Task: estimate the result of a mean-field microkinetic model on rev-vdW-DF2 (worse than guessing on published processes) for iridium thermal ALD on Ir(111), precursor Ir(CH2CHCH2)(CO)3, second reactant O2, third reactant CH3OH (doses: 10 Pa for 2 s then 100 Pa for 10 s then 100 Pa for 10 s, with 5 s purges) (remark: this model missed its lab check; the model has no sink for the precursor's carbon, so any that stays limits growth; the precursor may go on decomposing, so the real window may end far lower; the film may be impure; by-products leave only because the model's crowding weakens their binding; near this end, growth that counts as self-limited may still rise with the dose).
Answer: minimum ALD-window substrate temperature (50–400 °C scanned) 225 °C

Q: What does a mean-field microkinetic model on optB88-vdW//rev-vdW-DF2 (worse than guessing on published processes) give for Pt thermal ALD on the Pt(111) surface with Pt(acac)2 as the precursor and H2O as the co-reactant (doses: 10 Pa for 2 s then 100 Pa for 10 s, with 5 s purges, acac: acetylacetonate) (remark: this model missed its lab check; the model has no sink for the precursor's carbon, so any that stays limits growth)?
A: The minimum ALD-window substrate temperature (50–400 °C scanned) is 350 °C.

Q: What does a mean-field microkinetic model on RPBE//rev-vdW-DF2 (worse than guessing on published processes) give for the Rh(acac)(cod)–purge–H2O–purge sequence for thermal ALD of Rh on Rh(211) (doses: 10 Pa for 2 s then 100 Pa for 10 s, with 5 s purges, acac: acetylacetonate, cod: 1,5-cyclooctadiene) (remark: this model missed its lab check; every site acts as a step edge in the model; the precursor already loosens a ligand as it lands; the model has no sink for the precursor's carbon, so any that stays limits growth)?
A: The minimum ALD-window substrate temperature (50–400 °C scanned) is 275 °C.

Task: estimate the result of a mean-field microkinetic model on optB88-vdW//rev-vdW-DF2 (worse than guessing on published processes) for ZrBr4/SiH4/H2 thermal ALD of ZrSi2 on the Si-terminated ZrSi2(021) surface (axes c < a < b) (doses: 10 Pa for 2 s then 100 Pa for 10 s then 100 Pa for 10 s, with 5 s purges) (remark: this model missed its lab check; some by-products' volatility is assumed).
Answer: minimum ALD-window substrate temperature (50–400 °C scanned) 375 °C and atomic layer deposition window, upper temperature (scanned 50–400 °C) 400 °C

Task: estimate the result of a mean-field microkinetic model on rev-vdW-DF2 (worse than guessing on published processes) for thermal ALD of Mo on Mo(111) using bis(ethylbenzene)molybdenum followed by H2O (doses: 10 Pa for 2 s then 100 Pa for 10 s, with 5 s purges, PhEt: ethylbenzene) (remark: this model missed its lab check; the precursor already loosens a ligand as it lands; the model has no sink for the precursor's carbon, so any that stays limits growth; saturation is unsure, as dense layers rebuild the surface; rests on which adsorbates are assumed to crowd each other; the precursor may go on decomposing, so the real window may end far lower; the film may be impure; near this end, growth that counts as self-limited may still rise with the dose).
Answer: minimum ALD-window substrate temperature (50–400 °C scanned) 350 °C

Q: What does a mean-field microkinetic model on rev-vdW-DF2 (worse than guessing on published processes) give for thermal ALD of Ni on Ni(111) with an Ni(iPr-dad)2 pulse, a HI pulse and a final H2 pulse per cycle (doses: 10 Pa for 2 s then 100 Pa for 10 s then 100 Pa for 10 s, with 5 s purges, iPr-dad: 1,4-diisopropyl-1,4-diazabutadiene) (remark: this model missed its lab check; the model has no sink for the precursor's carbon, so any that stays limits growth; rests on which adsorbates are assumed to crowd each other; the precursor may go on decomposing, so the real window may end far lower; the film may be impure; by-products leave only because the model's crowding weakens their binding)?
A: The minimum ALD-window substrate temperature (50–400 °C scanned) is 250 °C.

Task: estimate the result of a mean-field microkinetic model on r²SCAN+rVV10//rev-vdW-DF2 (worse than guessing on published processes) for thermal ALD of Cu on Cu(111) from Cu(P(CH3)3)Cp, then O2, then H2 (doses: 10 Pa for 2 s then 100 Pa for 10 s then 100 Pa for 10 s, with 5 s purges) (remark: this model missed its lab check; the precursor already loosens a ligand as it lands; the model has no sink for the precursor's carbon, so any that stays limits growth; saturation is unsure, as dense layers rebuild the surface).
Answer: minimum ALD-window substrate temperature (50–400 °C scanned) 150 °C